Calculated properties

slab model of the tetragonal HfO$_{2}$ (101) surface (P42/nmc, free-standing, 5 cation layers), Miller indices refer to a 3.6 × 3.6 × 5.2 Å cell, 1 O per 45 Å² cell on each surface replaced by 2 F each
functional: r2SCAN+rVV10
remark: not checked against measurements; the bare film is only metastable; it may have no barrier to the lower form; only metastable
energy change from the bare film (per O replaced by 2 F, taking up HF and giving off H2O, negative if favorable): -2.657 eV
change in ionisation energy from the bare film (from the bulk band edge, mean of both faces): 0.76 eV

an O vacancy with added N near the interface of amorphous SiO2 on amorphous InGaZnO4, 0.8 Å into the amorphous InGaZnO4 from interface 1
functional: DFT-r2SCAN
remark: one site in one model; shallow levels aren't counted; includes a wider rearrangement of the stack; a more oxidized form may be more stable
stable charge with the Fermi level at the VBM of amorphous InGaZnO4: 5 e

HfZrO$_{4}$ (Pc), H interstitial neighboring an Al atom occupying a Hf lattice site, polar orthorhombic phase, Hf and Zr in alternate (001) planes, charge +1, spin 1/2, about C1 symmetry, nucleus: Zr with 7 O at 2.04 to 2.29 Å, 2.28 Å from the atom with the most spin
functional: PBEsol on HSE06 geometries
remark: a lower, rearranged state exists
quadrupole coupling eQVzz/h of ⁹¹Zr: -30.4 MHz
net spin on the atom (in its Voronoi cell): -0.007 electrons

F-bearing amorphous SiO$_{2}$, rearranged, one impact of a neutral 50 eV Ar atom, normal incidence, impact line 0.81 Å from a top F atom and 1.47 Å from a Si atom 1.3 Å below the top, slab at 0 K, at peak force on the projectile
functional: r2SCAN molecular dynamics
remark: the total energy wasn't well conserved; one trajectory, not a mean; a learned potential made the glass
kinetic energy of the projectile: 28.90 eV

H-covered diamond(111) with one H per top C site, ordered monolayer of the alkene C10H20 (C-H* + R-CH=CH2 → C-CH2CH2R*, R = octyl), molecules packed at 3.65 per nm², 1 to a cell
functional: rev-vdW-DF2
remark: not checked against measurements
reaction energy per molecule (from the uncoated surface and the gas, negative if favourable): -0.87 eV
reaction energy per area (from the uncoated surface and the gas, negative if favourable): -3.2 eV/nm²

reaction Pt(CH3)2(cod)(g) + 10 NH3(g) → Pt(s) + 10 HCN(g) + 19 H2(g), cod: 1,5-cyclooctadiene
functional: RPBE//rev-vdW-DF2
remark: this method missed its lab check, putting depositions too far uphill
electronic reaction energy: 20.76 eV
reaction free energy with each gas at 1 bar (200 °C): 4.96 eV
reaction free energy with each gas at 1 bar (300 °C): 2.57 eV
reaction free energy with each gas at 1 bar (400 °C): 0.12 eV

cubic Fe (Im-3m), cleavage along a (100) plane decorated with H interstitials, H coverage 3.22 atoms nm⁻² or 1 per 4 primitive 1×1 cells, no net cell charge, cleavage through a 1.39 Å interlayer gap
functional: RPBE on rescaled PBEsol geometries
remark: not checked against measurements
change in the rigid work of separation per H atom (from the pure crystal's): -0.30 eV
peak traction (in rigid separation, estimated at PBEsol's peak opening): 30.1 GPa
relative change in the peak traction (from the pure crystal's, estimated at PBEsol's peak opening): -0.3 %

protonolysis reaction SiCl(CH$_{3}$)$_{3}$(g) + HI(g) → SiClI(CH$_{3}$)$_{2}$(g) + CH$_{4}$(g)
functional: ωB97X-D3(BJ)
Si-C distance (reacting bond in the first reactant): 1.86 Å
Si-C Mayer bond order (reacting bond in the first reactant): 1.15
Hirshfeld charge on the Si in the first reactant: 0.39 e
H-I distance (reacting bond in the second reactant): 1.61 Å
H-I Mayer bond order (reacting bond in the second reactant): 0.99

MgO, Au atom occupying a Mg lattice site, overall spin moment 1 μB when the defect charge is 0, 0 μB when it is -1
functional: DD-r2SCAN + one-dimensional multiphonon theory with HSE06 coupling
remark: depends on where the coupling is taken; such values missed their lab check badly, and real capture can be far faster
direct multiphonon capture cross-section at 300 K (electron capture at charge 0): 2.7e-24 cm²

2H-MoTe2 (P63/mmc) with S on 1% of the Te sites (2.6×10²⁰ cm⁻³), bulk layered crystal, periodic array of neutral dopants, at the undoped r2SCAN+rVV10 lattice, no spin-orbit coupling
functional: LAK on r2SCAN+rVV10 geometries
remark: not checked against measurements
energy of the conduction valley at K relative to the band edge (undoped host): 0.171 eV
change on doping in the energy of the conduction valley at K relative to the band edge: -0.018 eV
depth of the valence valley at K below the valence band edge (undoped host): 0.025 eV
change on doping in the depth of the valence valley at K below the valence band edge: 0.015 eV

a parallel bilayer of MgCl2 on PtSe2 in AbC AbC stacking, sites lettered from the bottom, anions in capitals, strained to a common lattice
functional: optB86b-vdW
remark: not checked against measurements
electrostatic potential step (vacuum above minus below): 223.7 mV
interlayer shear mode of rigid layers: 17.6 cm-1
interlayer breathing mode of rigid layers: 33.0 cm-1

an O vacancy with added 2 F near the interface of orthorhombic HfO2(100) on amorphous SiO2, 0.7 Å into the orthorhombic HfO2 from interface 1
functional: TASK
remark: one site in one model; one charge is only metastable; includes a wider rearrangement of the stack; the same calculation in HSE06 missed its lab check
transition level above valence band of orthorhombic HfO2 (0/-1): 6.48 eV

reaction Mo((CH$_{3}$)$_{3}$CN)2Cl$_{2}$* → Mo((CH$_{3}$)$_{3}$CN)2Cl* + Cl* on Mo(110) precovered with 14.3 Al per nm², 1.75 nm² surface supercell
functional: optB88-vdW//rev-vdW-DF2
remark: the same calculation in rev-vdW-DF2 missed its lab check on clean surfaces' barriers
energy of the transition state relative to the gas-phase reactant: -2.62 eV

the reaction TaCp2* + H* → Ta(Cp)* + CpH* on N-terminated ε-TaN(10-11)
functional: harmonic transition-state theory on r2SCAN+rVV10//rev-vdW-DF2
remark: the same calculation in rev-vdW-DF2 missed its lab check on barriers; the barrier may be far too high, as the path may not begin at the reactant's lowest pose
log10 of the forward rate constant in s⁻¹ (200 °C, per site at unit coverages): -21.1
log10 of the forward rate constant in s⁻¹ (300 °C, per site at unit coverages): -14.8
log10 of the forward rate constant in s⁻¹ (400 °C, per site at unit coverages): -10.5
log10 of the backward rate constant in s⁻¹ (300 °C, per site at unit coverages): -11.6

Ru(0001)-(2×2) with 0.25 ML of O in hcp sites, I atom (bonded to Si, and to Ru of the surface; one of 3 alike) of intact adsorbed SiI4, adsorbed at a surface density of 0.99 × 10¹⁴ per cm²
functional: PBEsol ΔSCF on r2SCAN+rVV10 geometries
remark: not checked against measurements; at best metastable, as a reacted form is lower
core-level I 3d5/2 binding-energy shift (relative to I bonded to Si in gaseous SiI4, after adding the adsorbate-free surface's work function): -1.48 eV

cubic Rh (Fm-3m), atomic carbon adsorbed on the (111) surface, step-bound C* with 1 Rh_edge, 1 Rh_terrace and 2 Rh_foot as bonded neighbors, 1 C* per 8.0 Å of close-packed B step (triangular microfacet), unreconstructed vicinal (332), 12.3 Å terraces
functional: DFT-PBEsol
remark: not checked against measurements
energy relative to its best terrace site: -0.35 eV